Simulation summary

LAK ΔSCF on r2SCAN geometries gives an In atom (neighbours O at 2.04, 2.15, 2.25, 2.25 and 2.44 Å; H at 1.77 Å; nearest metal Ga at 3.29 Å; 1.77 Å from the defect) at interstitial H (charge -1; as H on metal; nearest metals In at 1.8 Å, Ga at 2.5 Å, Ga at 2.8 Å, Ga at 2.9 Å and Ga at 3.0 Å) in amorphous In-Ga oxide (In:Ga = 2:1) (remark: not checked against measurements; a learned potential made the glass; usually not the lowest form at this charge; includes a lasting rearrangement of the glass; without the cell's charged background, about 0.2 eV higher per unit of positive charge) an In 3d core-level shift (CLS) from the mean In binding energy in the pristine film of -0.18 eV.
r2SCAN+rVV10//rev-vdW-DF2 gives the RuF5* → RuF4* + F* step on CsCl-type RuSi(110) with Ru/Si termination and 16.5 Ru atoms nm⁻² of precoverage (supercell area of 0.97 nm²) (remark: the same calculation in rev-vdW-DF2 missed its lab check on clean surfaces' barriers) a transition-state energy relative to the gas-phase reactant of -5.45 eV.
r2SCAN-D4//ωB97X-D3(BJ) gives the gas-phase dissociative electron attachment e⁻ + Y(iPr)Cl2 → Y(iPr)Cl⁻ (rearranged) + Cl (remark: not checked against measurements) a thermodynamic threshold energy at 0 K of 4.62 eV.
DD-RSH-CAM predicts that a $\mathrm{Li_{Cd}}$ center in Mg$_3$CdTe$_4$ (space group P-43m) (ordered alloy) (remark: spin-orbit coupling matters here, and is left out; a lower state may be missing; this method missed its lab check) has a (1-/1+) CTL above the VBM of 0.57 eV and a (1-/1+) CTL below the CBM of 2.79 eV.